First-principles data

HfNb2TiO8 (space group Pm) by hybrid DFT (HSE06) -> density of states within about 0.4 eV of the Fermi energy 0.155 states/eV per atom